DFT results

formula, system, method, remark, "E_TS(covered) − E_TS(clean), both relative to the gas phase [eV]"
reaction Ru(dmbd)(CO)3* → Ru(CH3C(CH)C(CH2)CH3)(CO)3* + H* on Ru(0001) precovered with 7.5 O per nm², "1.59 nm² cell, dmbd: 2,3-dimethylbutadiene", RPBE//rev-vdW-DF2, it binds differently on the clean surface, 1.97
reaction Rh(C2H4)2(Cp)* → Rh(C2H4)2* + (Cp)* on Rh(111) precovered with 12.7 H per nm², 1.57 nm² of surface per periodic cell, rev-vdW-DF2, this method missed its lab check on clean surfaces' barriers; the clean surface's value is doubtful; DFT didn't follow the whole path; the saddle is mainly another motion than the bond's breaking, 0.28
the reaction Mo((CH3)3CN)2(N(CH3)2)2* → Mo((CH3)3CN)(N(CH3)2)2* + (CH3)3CN* on Mo(110) precovered with 9.1 NH per nm², 1.75 nm² cell, optB88-vdW//rev-vdW-DF2, "the same calculation in rev-vdW-DF2 missed its lab check on clean surfaces' barriers; the layer rearranges into a higher form than its reference, and a lower one may exist; it binds differently on the clean surface", 4.48
the reaction Ti(CH3CH(CH3)O)4* → Ti(CH3CH(CH3)O)3(CH3C(CH3)O)* + H* on Al-terminated Al3Ti(110) precovered with 5.9 CH3 per nm², 1.87 nm² cell, rev-vdW-DF2, "this method missed its lab check on clean surfaces' barriers; the barrier may be too low, as DFT didn't follow the whole path; it binds differently on the clean surface", 2.39
"bond-breaking step CH2* → CH* + H* on iodine-precovered iridium (111), 5.8 I nm⁻²", 1.03 nm² of surface per periodic cell, rev-vdW-DF2, this method missed its lab check on clean surfaces' barriers; the saddle is mainly another motion than the bond's breaking; the clean surface's value is doubtful, 0.49
reaction Mo(N(CH3)2)4* → Mo(CH3NCH2)(N(CH3)2)3* + H* on Si-terminated tetragonal MoSi2(112) precovered with 15.7 Si per nm², 1.65 nm² of surface per periodic cell, rev-vdW-DF2, "this method missed its lab check on clean surfaces' barriers; the barrier may be too high, as the path starts above the reactants' lowest state; the layer rearranges into a lower form than its reference; the search may have missed a lower arrangement of the layer; the layer is metastable; the clean surface's value is doubtful; it binds differently on the clean surface", -1.11
reaction Ni(iPr-amd)2* → Ni(CH3CH(CH2)NC(CH3)NCH(CH3)CH3)(iPr-amd)* + H* on Al/Ni-terminated NiAl(110) precovered with 21.9 Ni per nm², "1.64 nm² cell, iPr-amd: N,N'-diisopropylacetamidinate", optB88-vdW//rev-vdW-DF2, "the same calculation in rev-vdW-DF2 missed its lab check on clean surfaces' barriers; the barrier may be far too high, as the path may not begin at the reactant's lowest pose; the clean surface was searched harder than the layer; it binds differently on the clean surface", -1.71
the reaction Co(cyclo[CCHCHCHCH])* → Co* + cyclo[CCHCHCHCH]* on Co/Si-terminated CoSi(100) precovered with 15.4 Si per nm², 1.17 nm² cell, r2SCAN+rVV10//rev-vdW-DF2, "the same calculation in rev-vdW-DF2 missed its lab check on clean surfaces' barriers; the barrier may be too high, as the path starts above the reactants' lowest state; the saddle has no imaginary mode on a rigid slab; the slab's lower magnetic state isn't used; the clean surface's value is doubtful", -1.04
reaction H2* → 2 H* on Al-terminated θ-CuAl2(001) precovered with 9.6 Cl per nm², 1.46 nm² of surface per periodic cell, rev-vdW-DF2, this method missed its lab check on clean surfaces' barriers; the layer has a lower arrangement that the search missed; the saddle has no imaginary mode on a rigid slab; the surface itself rearranges; may include a further rebuilding of the surface; DFT didn't follow the whole path; it binds differently on the clean surface, 0.37
hydrogen transfer to the surface (SiH2I2* → SiHI2* + H*) on Si-terminated CoSi2(111) with an initial Si adatom density of 16.1 nm⁻², 1.12 nm² of surface per periodic cell, RPBE//rev-vdW-DF2, the clean surface's value is doubtful; it binds differently on the clean surface, 0.34
reaction Ti(N(CH3)2)4* → Ti(CH3NCH2)(N(CH3)2)3* + H* on Si-terminated C54-TiSi2(111) precovered with 17.6 Ti per nm², 1.82 nm² of surface per periodic cell, optB88-vdW//rev-vdW-DF2, "the same calculation in rev-vdW-DF2 missed its lab check on clean surfaces' barriers; the barrier may be too high, as the path starts above the reactants' lowest state; the program warned about an electronic state; the clean surface was searched harder than the layer; it binds differently on the clean surface", -2.09